PET-OMAD-S (machine-learned potential) gives the (10-10) facet of rhombohedral GaIn<sub>2</sub>AgSc<sub>4</sub> in R-3m, No. 166 (film 4.2 angstroms in thickness) a surface energy of 1.2 J/m².
rev-vdW-DF2 predicts that the (100) surface of SrCa2Zn2 in Cmmm (6.6 Å film) has a surface energy of 0.7 J/m².
r²SCAN+SOC predicts that the (110) facet of B2 PtSc in Pm-3m, No. 221 (film 13.8 angstroms in thickness) (remark: doubtful: it includes the strain energy of another functional's geometry) has a surface energy of 1.2 J/m².
r²SCAN+SOC predicts that the (10-10) surface of Na3Ba3PBi2 in P-62m (14.5 Å film) (remark: doubtful: it includes the strain energy of another functional's geometry) has a surface energy of 0.6 J/m².
DFT (r2SCAN) gives the (001) facet of orthorhombic IrBaAs<sub>2</sub> in Cmcm, No. 63 (film 11.3 angstroms in thickness) a surface energy of 0.7 J/m².
PET-OMat-S (machine-learned potential) predicts that the (001) facet of orthorhombic AgAsS in Pnma, No. 62 (film 11.8 angstroms in thickness) has a surface energy of 0.7 J/m².
SevenNet-l3i5 (machine-learned potential) predicts that the (11-20) facet of hexagonal ordered ZrSb<sub>0.5</sub>P<sub>0.5</sub> in P6<sub>3</sub>/mmc, No. 194 (film 5.7 angstroms in thickness) has a surface energy of 1.4 J/m².
DFT (r2SCAN) predicts that the (11-20) facet of trigonal Al<sub>2</sub>Cu<sub>3</sub>Ag in P3m1, No. 156 (film 8.2 angstroms in thickness) has a surface energy of 1.2 J/m².
MACE-MPA-0+D3(BJ) (machine-learned potential) gives the (001) facet of wolframite TaInO<sub>4</sub> (film 7.8 angstroms in thickness) a surface energy of 1.6 J/m².
DFT (LDA) predicts that the (110) facet of tetragonal AlIr<sub>2</sub>Mo in P4/mmm, No. 123 (film 8.0 angstroms in thickness) (remark: doubtful: it includes the strain energy of another functional's geometry) has a surface energy of 3.2 J/m².
PET-MAD-S 1.6 (machine-learned potential) gives the (001) facet of monoclinic Mo<sub>3</sub>V<sub>8</sub> in C2/m, No. 12 (film 11.3 angstroms in thickness) a surface energy of 3.2 J/m².
hybrid DFT (HSE06) gives the (001) facet of orthorhombic ordered Hf<sub>0.5</sub>Zr<sub>0.5</sub>N in Pmmn, No. 59 (film 16.3 angstroms in thickness) (remark: doubtful: it includes the strain energy of another functional's geometry) a surface energy of 2.1 J/m².
DFT (r2SCAN) predicts that the (110) facet of cubic AlMnCrTi in F-43m, No. 216 (film 6.3 angstroms in thickness) (remark: doubtful) has a surface energy of 2.0 J/m².
DFT-PBEsol gives the (110) surface of Y2PtIn in P4/mmm (12.5 Å film) a surface energy of 1.1 J/m².
optB88-vdW gives the (11-20) surface of InAu2Sb in R-3m (10.4 Å film) (remark: doubtful: it includes the strain energy of another functional's geometry) a surface energy of 0.8 J/m².
PET-OMat-S (machine-learned potential) predicts that the (010) facet of orthorhombic InMoO<sub>4</sub> in Cmmm, No. 65 (film 13.6 angstroms in thickness) has a surface energy of 0.5 J/m².
hybrid DFT (HSE06) predicts that the (100) facet of orthorhombic InAgCa<sub>2</sub> in Pmma, No. 51 (film 10.5 angstroms in thickness) (remark: doubtful: it includes the strain energy of another functional's geometry) has a surface energy of 0.6 J/m².
r²SCAN+SOC gives the (100) facet of monoclinic Al<sub>3</sub>Ga<sub>8</sub> in C2/m, No. 12 (film 8.5 angstroms in thickness) (remark: doubtful: it includes the strain energy of another functional's geometry) a surface energy of 0.5 J/m².
hybrid DFT (HSE06) gives the (101) facet of tetragonal PtTe in P4<sub>2</sub>/mmc, No. 131 (film 3.4 angstroms in thickness) (remark: doubtful: it includes the strain energy of another functional's geometry) a surface energy of 0.8 J/m².
DFT (r2SCAN) predicts that the (10-11) facet of rhombohedral Zn<sub>2</sub>Cu<sub>2</sub>PdTi<sub>2</sub> in R-3m, No. 166 (film 10.8 angstroms in thickness) (remark: doubtful) has a surface energy of 2.1 J/m².
LAK gives the (001) surface of RuSeTe in P213 (9.2 Å film) (remark: doubtful: it includes the strain energy of another functional's geometry) a surface energy of 0.7 J/m².
PBEsol+SOC predicts that the (10-11) facet of rhombohedral Fe<sub>7</sub>Zr<sub>6</sub> in R-3m, No. 166 (film 4.2 angstroms in thickness) has a surface energy of 2.4 J/m².
DFT-PBEsol gives the (100) facet of tetragonal NiVBaAs<sub>2</sub> in I-4m2, No. 119 (film 5.9 angstroms in thickness) a surface energy of 1.3 J/m².
PBEsol+SOC predicts that the (100) surface of UFe2Si2 in I4/mmm (3.9 Å film) has a surface energy of 2.1 J/m².
PET-OMat-S (machine-learned potential) gives the (10-10) facet of hexagonal Ga<sub>2</sub>Cu<sub>3</sub>Mg in P6<sub>3</sub>/mmc, No. 194 (film 7.2 angstroms in thickness) a surface energy of 1.1 J/m².
PET-OMAD-S (machine-learned potential) predicts that the (010) facet of monoclinic ordered In<sub>0.5</sub>Al<sub>0.5</sub>P<sub>0.5</sub>As<sub>0.5</sub> in Cm, No. 8 (film 4.1 angstroms in thickness) has a surface energy of 0.6 J/m².
DFT (LDA) predicts that the (010) surface of TiAl5 in Cmmm (12.5 Å film) (remark: doubtful: it includes the strain energy of another functional's geometry) has a surface energy of 1.1 J/m².
DFT (r2SCAN) gives the (100) facet of tetragonal Ga<sub>4</sub>Ca in I4/mmm, No. 139 (film 8.6 angstroms in thickness) a surface energy of 0.7 J/m².
PET-OMat-S (machine-learned potential) gives the (10-10) surface of Au2Cu in P-62m (19.5 Å film) a surface energy of 0.9 J/m².
hybrid DFT (HSE06) predicts that the (100) facet of monoclinic BiNbZr<sub>3</sub> in C2/m, No. 12 (film 10.9 angstroms in thickness) (remark: doubtful: it includes the strain energy of another functional's geometry) has a surface energy of 1.7 J/m².
vdW-DF-cx gives the (001) facet of tetragonal Ni<sub>4</sub>SrP<sub>2</sub> in P4<sub>2</sub>/mnm, No. 136 (film 3.5 angstroms in thickness) (remark: doubtful: it includes the strain energy of another functional's geometry) a surface energy of 1.7 J/m².
MS-B86bl predicts that the (10-10) facet of hexagonal Cu<sub>2</sub>ScMg in P6<sub>3</sub>/mmc, No. 194 (film 7.6 angstroms in thickness) (remark: doubtful: it includes the strain energy of another functional's geometry) has a surface energy of 1.6 J/m².